Calculations on an Al atom (bonded to 1 O at 1.87 Å and 7 Ti at 2.74 to 3.10 Å; 3.2 Å from the defect's centre; in the electrode's outer plane) at La on Ti's site (0.5 Å outside the electrode's outer plane) in a stack of m-HfO₂(001) between two Ti₃AlC(001) contacts with PBEsol ΔSCF on r2SCAN geometries (remark: atoms' shifts narrowly missed their lab check; one small model of the interface; atoms move off their sites; the stack's own moments are left out; the frozen core made Al's shifts 12% off in test molecules) yield a change in the same atom's Al 2p binding energy on introducing the defect of -0.23 eV, an Al 2p chemical shift due to initial-state effects, relative to the same atom in the defect-free system of -0.20 eV and a final-state term of ΔE_B(Al 2p) relative to the same atom in the defect-free model of -0.03 eV.
With PBEsol on r2SCAN+rVV10 geometries, we obtain for a short-circuited TiN(111)/Hf₀.₅Zr₀.₅O₂(001)/TiN(111) capacitor with a polar Pca2_1 film and N-terminated electrodes (8 cation planes thick, ordered alloy, rock-salt TiN strained to fit the film, abrupt single-domain model, polarization counted from cubic fluorite, with 1 O added for each outermost cation at its top interface, polarized away from the top interface) (remark: the same calculation in HSE06 missed its lab check; an electrode reconstructed; sensitive to spin) a Φ_n (P pointing away from the interface) of 3.37 eV, an n-type Schottky barrier with polarisation pointing towards the interface of 3.93 eV, a hole barrier height for polarization directed away from the interface of 0.69 eV and a p-type Schottky barrier with polarisation pointing towards the interface of 0.13 eV.
Calculations on a defect pair of H in an interstitial position and Si at the Ga position in gallium phosphide (charge +1, spin 1/2, about C3v symmetry, nucleus: P with 4 Ga at 2.34 to 2.36 Å, 3.56 Å from the atom with the most spin, mean of 3 alike) with r2SCAN on HSE06 geometries (remark: this charge is never the stable one; the isotropic part lacks core polarization) yield an isotropic ³¹P hyperfine coupling constant of 34.0 MHz and a b(³¹P) (A∥ = a + 2b) of 3.80 MHz.
Calculations on one Ne atom in GeS₂ in non-crystalline form (static geometry at the minimum-energy site of one simulation cell, centre 3.33 Å from the closest atom of the guest-free glass, closest contact Ne···S = 3.34 Å) with r2SCAN+rVV10 (remark: a learned potential made the glass) yield a highest harmonic vibrational wavenumber of the guest in the rigid glass of 70 cm^-1, a 2nd largest harmonic wavenumber of the guest species with the host immobilized of 30 cm^-1 and a 3rd highest guest harmonic frequency in the frozen-host approximation of 30 cm^-1.
Calculations on N on Si's site near the interface of Si4O5N2 on Si(001) (7.3 Å into the Si from interface 1) with TASK (remark: one site in one model; the same calculation in HSE06 missed its lab check) yield a (0/-1) charge transition level above the Si VBM of 0.76 eV.
Calculations on the reaction Si2H6* → 2 SiH3* on Ni/Si-terminated NiSi(010) (axes b < a < c) with harmonic transition-state theory on optB88-vdW//rev-vdW-DF2 (remark: the same calculation in rev-vdW-DF2 missed its lab check on barriers; an adsorbate has partly split) yield a log10(k_1/s⁻¹), forward step, T = 200 °C of 8.6, a log10(k_1/s⁻¹), forward step, T = 300 °C of 9.3 and a log10(k_1/s⁻¹), forward step, T = 400 °C of 9.9.
Calculations on the band of the Ga-O stretch of OH bonded to Ga (the higher in wavenumber of 2 such; one mode per cell) at the reacting site before the step O-H* + HfCl4 → O-HfCl3* + HCl on OH-terminated amorphous InGaZnO₄ (6.9 OH nm⁻²) (slab model with a cell area of 1.2 nm²) with DFT (PBEsol) (remark: not checked against measurements; one small patch, and a learned potential made the glass) yield an infrared band strength per cell for out-of-plane polarisation of 21 km/mol.
Calculations on Ge in an interstitial position in ruthenium monosilicide in Pm3̄m with optB86b-vdW on r2SCAN geometries (remark: not checked against measurements; it pushes an atom of Si off its site) yield an E_sol(Ge) vs. bulk Ge of 6.96 eV.
Calculations on hafnium carbide in Fm3̄m (under [100] uniaxial tensile stress) with r2SCAN meta-GGA (remark: past the first instability in r2SCAN) yield a lateral strain ε_lat normal to the plane containing the load axis and [010] at 10% longitudinal tensile strain of -1.4 %, a lateral strain ε_lat normal to the plane containing the load axis and [010] at 12.5% longitudinal tensile strain of -1.7 %, a lateral strain ε_lat normal to the plane containing the load axis and [010] at 15% longitudinal tensile strain of -2.0 %, a lateral strain ε_lat normal to the plane containing the load axis and [010] at 17.5% longitudinal tensile strain of -2.2 %, a lateral strain ε_lat normal to the plane containing the load axis and [010] at 20% longitudinal tensile strain of -2.4 % and a lateral strain ε_lat normal to the plane containing the load axis and [010] at 22.5% longitudinal tensile strain of -2.5 %.
With HSE06 band edges on the r2SCAN+rVV10 line-up, we obtain for a capacitor stack at 0 V (film: wurtzite Al₀.₇₅Y₀.₂₅N (0001), both electrodes: Co (0001)) (single-domain film 8 cation planes thick, atomically sharp interfaces, less abundant cation ordered in zigzag chains, hexagonal close-packed cobalt strained to match the film) (remark: this method missed its lab check) a Φ_n (P pointing away from the interface) of 1.52 eV, an n-type Schottky barrier with polarisation pointing towards the interface of 1.81 eV, a hole barrier height for polarization directed away from the interface of 2.52 eV and a p-type Schottky barrier with polarisation pointing towards the interface of 2.22 eV.
With r2SCAN+rVV10//rev-vdW-DF2, we obtain for the reaction MoCp2Cl2* + H* → MoCp2Cl* + HCl* on Mo(110) precovered with 11.4 H per nm² (1.75 nm² cell) (remark: the same calculation in rev-vdW-DF2 missed its lab check on clean surfaces' barriers; an adsorbed state may be short-lived; a lower path, on which other bonds change too, may exist; only an estimate, as no saddle converged) an energy barrier measured from the isolated adsorbed reactants of 3.27 eV.
Calculations on a defect pair of H in an interstitial position and La at the Zr position in ordered Hf₀.₅Zr₀.₅O₂ in Pc (polar orthorhombic phase, Hf and Zr in alternate (001) planes, charge -1, spin 1/2, about C1 symmetry, nucleus: Zr with 7 O at 2.12 to 2.38 Å and 1 H at 2.43 Å, with the most spin) with DD-PBE0 on HSE06 geometries (remark: not checked against measurements; this charge is never the stable one) yield a quadrupolar coupling constant of ⁹¹Zr of -18.0 MHz.
Calculations on the third transition state (TS3) in the aqueous hydrolysis of the Si-N bond of the SiF₃-NHSiF₃ cluster model of silicon nitride (3 further explicit waters, in pure water, associative path; at this point: 2 H transfers) with B3LYP-D4/C-PCM yield a Si-N bond distance (bond to the leaving group) of 1.851 Å and an absolute value of the imaginary frequency of 737 cm^-1.
Calculations on a defect pair of O in an interstitial position and N on a lattice site in germanium (at the measured lattice, charge 0, spin 1/2, about C1 symmetry, nucleus: Ge with 4 Ge at 2.45 Å, 4.03 Å from the atom with the most spin, the lower in isotropic coupling's size of 2 such) with HSE06 hybrid DFT (remark: rough, as it's sensitive to the k-mesh; the isotropic part lacks core polarization) yield a principal HFCC A(⁷³Ge), smallest in magnitude of -9.87 MHz, a ⁷³Ge principal hyperfine coupling constant of intermediate magnitude of -10.3 MHz and a ⁷³Ge A-tensor eigenvalue of largest magnitude of -16.4 MHz.
With r2SCAN+rVV10, we obtain for the band of the rock of CH3 bonded to Si (mixed with the antisymmetric Si-C stretch of CH3 bonded to Si; the 2nd highest in wavenumber of 3 such; 2 modes per cell) at the reacting site after the step Si-H* + SiMe3(NMe2) → Si-SiMe3* + HNMe2 on H-passivated Si(110) surface with one H bonded to each top-layer Si (slab model with a cell area of 1.3 nm²) (remark: not checked against measurements; the product may have lower forms) an infrared band strength per cell for out-of-plane polarisation of 0.1 km/mol.
Calculations on the reaction Si-O + HBr → Si-Br + H-O of one molecule with one Si-O bond in amorphous SiOCN with 11 at.% H (Si₄₀O₄₀N₁₈C₁₀H₁₄ model) (for cleavage of one typical 1.61 Å bond between the Si under attack (bound to 2 O, 1 N, 1 C) and the departing O (bound to 2 Si, bond angle 152°)) with r2SCAN+rVV10 (remark: barely checked against measurements; the glass is a bond-switching model; probably about 0.2 eV too low, to judge by coupled cluster on molecules; the attacked bond doesn't fully break) yield a transition state energy E_TS (referenced to the free gas and pristine glass) of 1.80 eV and a ΔE‡ relative to the molecule's lowest minimum beside the bond of 2.32 eV.